Calculated properties

Calculations on a free-standing (101) film of 6 cation layers cut from anatase (I41/amd) TiO2 (2×1 cell, bare, doped with 1 Y for Ti and 1 interstitial H per 39 Å² cell, dopants in the second cation layer) with r2SCAN+rVV10 (remark: not checked against measurements) yield a solution energy (taking up bixbyite Y2O3 and H2O and giving off rutile TiO2) of 0.482 eV per Y and a doping-induced change in the vacuum level difference (dopant-side surface minus opposite surface) of -0.23 eV. Calculations on a vacuum-separated Hf₀.₅Zr₀.₅O₂ (101) slab containing 6 cation planes and constructed from the tetragonal structure (space group P42/nmc) (indexed on a 3.6 × 3.6 × 5.2 Å cell, Hf and Zr in alternate planes, with 2 H2O taken up on each face, doped with 2 Y for Hf and 1 O vacancy per 45 Å² cell, dopants in the middle layers) with PBEsol on r2SCAN+rVV10 geometries (remark: not checked against measurements) yield an E_sol (from bixbyite Y₂O₃, releasing m-HfO₂) of -0.297 eV per Y. Calculations on an isolated slab with 6 metal-atom layers built from bulk ferroelectric Pca21 ZrO₂ in the (001) orientation (polar axis c, 1×2 cell, with 2 × (OH⁻ added on the positive face and H⁺ added on the negative face), doped with 1 Y for Zr and 1 interstitial H per 53 Å² cell, dopants in the middle layers) with PBEsol on r2SCAN+rVV10 geometries (remark: not checked against measurements) yield a dissolution energy of bixbyite Y₂O₃ and H₂O in the host, releasing monoclinic ZrO₂ of -0.187 eV per Y. With r2SCAN+rVV10, we obtain for a free-standing fluorite-type CeO₂ (Fm-3m) nanosheet with (111) faces and 6 cation layers (1×2 supercell, non-passivated, 2 Y_Ce and 1 V_O in each 102 Å² cell, dopants placed in the outermost cation layer) (remark: not checked against measurements) a solution energy (taking up bixbyite Y2O3 and giving off fluorite CeO2) of 0.292 eV per Y and a doping-induced change in the vacuum level difference (dopant-side surface minus opposite surface) of -0.31 eV. With LDA on r2SCAN+rVV10 geometries, we obtain for a free-standing (0001) film of 7 cation layers cut from wurtzite (P63mc) GaN (2×2 cell, with 3 × (OH⁻ added on the positive face and H⁺ added on the negative face), doped with 1 Y for Ga per 35 Å² cell, dopants in the outermost cation layer at the polarization's positive face) (remark: not checked against measurements) a solution energy (taking up rock-salt YN and giving off wurtzite GaN) of -1.490 eV per Y. With r2SCAN on r2SCAN+rVV10 geometries, we obtain for an unsupported w-AlN(0001) film (P6_3mc, 7 cation layers) (2×2 periodicity with 3 × (OH⁻ on the positive-polarization face + H⁺ on the negative-polarization face), Y_Al doping of 1 per 33 Å² cell in the outermost cation layer at the negative-polarization face) (remark: not checked against measurements; includes a lasting rearrangement of the host) a solution energy (taking up rock-salt YN and giving off wurtzite AlN) of 2.545 eV per Y.